Simulation summary

CaHf2P3 (P-3m1); r2SCAN meta-GGA; real part of the dielectric constant at a wavelength of 633 nm 5.3; imaginary permittivity ε″ at 633 nm 5.2
Zr6C3ON2 (C2/m); r2SCAN meta-GGA; real part of the dielectric constant at a wavelength of 633 nm -6.2; imaginary permittivity ε″ at 633 nm 5.3
Ba2Pd3Si5 (Ibam); r2SCAN meta-GGA; real part of the dielectric constant at a wavelength of 633 nm -3.2; imaginary permittivity ε″ at 633 nm 13
cubic antiperovskite MgNi3C; r2SCAN meta-GGA; real part of the dielectric constant at a wavelength of 633 nm -0.22; imaginary permittivity ε″ at 633 nm 16
TaNb14Rh (P4/mmm); r2SCAN meta-GGA; real part of the dielectric constant at a wavelength of 633 nm -8.2; imaginary permittivity ε″ at 633 nm 27
Sr2Au6In (P-3m1); r2SCAN meta-GGA; real part of the dielectric constant at a wavelength of 633 nm -13; imaginary permittivity ε″ at 633 nm 16
Sr2In3Ge (Cm); r2SCAN meta-GGA; real part of the dielectric constant at a wavelength of 633 nm 8.0; imaginary permittivity ε″ at 633 nm 25
Ba2InGa3Ge4 (P-4m2); r2SCAN meta-GGA; real part of the dielectric constant at a wavelength of 633 nm 5.5; imaginary permittivity ε″ at 633 nm 23
YRhSi3 (I4mm); r2SCAN meta-GGA; real part of the dielectric constant at a wavelength of 633 nm -0.28; imaginary permittivity ε″ at 633 nm 24
ScV4Mn5 (P4/mmm); r2SCAN meta-GGA; real part of the dielectric constant at a wavelength of 633 nm 3.7; imaginary permittivity ε″ at 633 nm 17
TmZnAl (P63/mmc); r2SCAN meta-GGA; real part of the dielectric constant at a wavelength of 633 nm -5.2; imaginary permittivity ε″ at 633 nm 12
Sr2NiPtZn6 (Fm-3m); r2SCAN meta-GGA; real part of the dielectric constant at a wavelength of 633 nm 6.1; imaginary permittivity ε″ at 633 nm 14
TaFeB4 (P6/mmm); r2SCAN meta-GGA; real part of the dielectric constant at a wavelength of 633 nm 6.1; imaginary permittivity ε″ at 633 nm 23
YPdPtZn (R3m); r2SCAN meta-GGA; real part of the dielectric constant at a wavelength of 633 nm -3.6; imaginary permittivity ε″ at 633 nm 12
Ca5Al5Bi (P-6m2); r2SCAN meta-GGA; real part of the dielectric constant at a wavelength of 633 nm -2.3; imaginary permittivity ε″ at 633 nm 25
TmRhB4 (Pbam); r2SCAN meta-GGA; real part of the dielectric constant at a wavelength of 633 nm 9.8; imaginary permittivity ε″ at 633 nm 13
Ca2Pt5Si3 (Ibam); r2SCAN meta-GGA; real part of the dielectric constant at a wavelength of 633 nm -4.6; imaginary permittivity ε″ at 633 nm 17
TaNb2Rh3 (P4/mmm); r2SCAN meta-GGA; real part of the dielectric constant at a wavelength of 633 nm 4.3; imaginary permittivity ε″ at 633 nm 34
ZrNb2Mo2 (Cmcm); r2SCAN meta-GGA; real part of the dielectric constant at a wavelength of 633 nm -4.6; imaginary permittivity ε″ at 633 nm 27
ScNiIrAl (F-43m); r2SCAN meta-GGA; real part of the dielectric constant at a wavelength of 633 nm -1.7; imaginary permittivity ε″ at 633 nm 9.4
CaSn3S4 (Cmmm); r2SCAN meta-GGA; real part of the dielectric constant at a wavelength of 633 nm 14; imaginary permittivity ε″ at 633 nm 11
HfZrAl2 (P4/mmm); r2SCAN meta-GGA; real part of the dielectric constant at a wavelength of 633 nm 0.74; imaginary permittivity ε″ at 633 nm 16
La2Au3Al (Pmm2); r2SCAN meta-GGA; real part of the dielectric constant at a wavelength of 633 nm -6.6; imaginary permittivity ε″ at 633 nm 12
VCo2Ga3 (P4/mmm); r2SCAN meta-GGA; real part of the dielectric constant at a wavelength of 633 nm -4.4; imaginary permittivity ε″ at 633 nm 26
NiGe (P63/mmc); r2SCAN meta-GGA; real part of the dielectric constant at a wavelength of 633 nm -1.7; imaginary permittivity ε″ at 633 nm 15
SrGe2 (P63mc); r2SCAN meta-GGA; real part of the dielectric constant at a wavelength of 633 nm 18; imaginary permittivity ε″ at 633 nm 14
NiPtTe4 (P2/m); r2SCAN+rVV10; real part of the dielectric constant at a wavelength of 633 nm -12; imaginary permittivity ε″ at 633 nm 27
Pt5GaP (P4/mmm); r2SCAN meta-GGA; real part of the dielectric constant at a wavelength of 633 nm 3.8; imaginary permittivity ε″ at 633 nm 35
Ti2SiN (P63/mmc); r2SCAN meta-GGA; real part of the dielectric constant at a wavelength of 633 nm 3.9; imaginary permittivity ε″ at 633 nm 17
SrLa2SnO (P4/mmm); r2SCAN+rVV10; real part of the dielectric constant at a wavelength of 633 nm 3.2; imaginary permittivity ε″ at 633 nm 11
Hf2Rh3Zn2 (C2/m); r2SCAN meta-GGA; real part of the dielectric constant at a wavelength of 633 nm 3.1; imaginary permittivity ε″ at 633 nm 20
Ta5W (P4/mmm); r2SCAN meta-GGA; real part of the dielectric constant at a wavelength of 633 nm -0.74; imaginary permittivity ε″ at 633 nm 12